substitutional As on Si sites at the (113) twin boundary of C54-TiSi2 (substitutional on the Si sublattice, 2.7 Å from the grain-boundary plane, coverage 1 atom per 0.72 nm², cell with a shortest and c longest) was studied in r2SCAN (remark: not checked against measurements), where its solute binding energy relative to a substitutional site in bulk TiSi2, negative if bound equals 0.01 eV.
Cl substituting for Ti at the coincidence interface of C54 TiSi2(001) with two sheets of graphene (one solute atom per 0.59 nm², matched at 1:4 surface cells, rotated by 0.1°, graphene strained by -2.8% and -3.4%, with a the shortest axis and c the longest) was studied in r2SCAN+rVV10 (remark: not checked against measurements; an idealized interface, with no sites tried inside the graphene; the solute relaxes over 1 Å off that site), where its ΔE_seg for the lowest-energy segregation site, bulk TiSi2 substitutional reference (negative = attractive) equals -4.94 eV.
aluminum substituted for titanium at the coherent interface between C54-phase TiSi2(001) and oxygen-terminated alpha-quartz SiO2(0001) (substituting on the most compressed Ti site, one solute atom per 0.59 nm², matched at 1:1 surface cells, rotated by 0.1°, SiO2 strained by -2.9% and -3.4%, with a the shortest axis and c the longest) was studied in r2SCAN (remark: not checked against measurements; an idealized interface, with no sites tried inside the SiO2; the solute relaxes over 1 Å off that site), where its solute binding energy relative to a substitutional site in bulk TiSi2, negative if bound equals -2.79 eV.
Si substituting for Ti at the coincidence interface of C54 TiSi2(001) with Ti-terminated TiN(111) (1 antisite/1.38 nm², supercell matching 7:19 surface cells, rotation θ = 4.2°, ε(TiN) = -3.1%, -3.6%, with a < b < c) was studied in PBEsol (remark: not checked against measurements; an idealized interface, with no sites tried inside the TiN; the host has moments that may be an artifact; the interface was relaxed in a higher electronic state), where its ΔE_seg for the lowest-energy segregation site, bulk TiSi2 substitutional reference (negative = attractive) equals -3.13 eV.
Within r2SCAN, S substituting for Ti at the coincidence interface of C54 TiSi2(001) with Si-terminated 3C-SiC(111) (substituting for Ti 0.8 Å from the interface plane, one solute atom per 0.59 nm², matched at 3:7 surface cells, rotated by 10.7°, SiC strained by 1.6% and 1%, with a the shortest axis and c the longest) (remark: not checked against measurements; an idealized interface, with no sites tried inside the SiC; the solute relaxes over 1 Å off that site) is found to have a solute binding energy relative to a substitutional site in bulk TiSi2, negative if bound of -2.26 eV.
S substituting for Ti at the coincidence interface of C54 TiSi2(001) with Ta-terminated WC-type TaN(0001) (substituting for Ti 0.5 Å from the interface plane, one solute atom per 1.38 nm², matched at 7:19 surface cells, rotated by 4.2°, TaN strained by -1.2% and -1.8%, with a the shortest axis and c the longest) was studied in r2SCAN (remark: not checked against measurements; an idealized interface, with no sites tried inside the TaN; the host has moments that may be an artifact; the solute relaxes over 1 Å off that site), where its solute binding energy relative to a substitutional site in bulk TiSi2, negative if bound equals -2.04 eV.
Within RPBE, As substituting for Si at the coincidence interface of C54 TiSi2(001) with bcc Ta(110) (solute coverage of one atom per 1.18 nm², 6 surface cells matched to 15, twisted by 10.7°, Ta under 1.6% and 0.2% strain, shortest axis taken as a and longest as c) (remark: not checked against measurements; an idealized interface, with no sites tried inside the Ta) is found to have a ΔE_seg for the lowest-energy segregation site, bulk TiSi2 substitutional reference (negative = attractive) of -0.32 eV.
Within PBEsol, B substituting for Si at the metastable form of the coincidence interface of C54 TiSi2(001) with N-terminated wurtzite AlN(000-1) (one solute atom in 0.79 nm², cells matched 4:9 at the surfaces, in-plane twist 0.1°, AlN strains 2.5% and 1.9%, abc setting ordered shortest to longest) (remark: not checked against measurements; an idealized interface, with no sites tried inside the AlN; the clean interface may be only metastable) is found to have a ΔE_seg for the lowest-energy segregation site, bulk TiSi2 substitutional reference (negative = attractive) of -1.20 eV.
Within r2SCAN, S substituting for Si at the coincidence interface of C54 TiSi2(001) with Ru(0001) (substituting on the most compressed Si site, one solute atom per 0.79 nm², matched at 1:3 surface cells, rotated by 29.9°, Ru strained by 2% and 1.4%, with a the shortest axis and c the longest) (remark: not checked against measurements; an idealized interface, with no sites tried inside the Ru) is found to have a solute binding energy relative to a substitutional site in bulk TiSi2, negative if bound of 0.76 eV.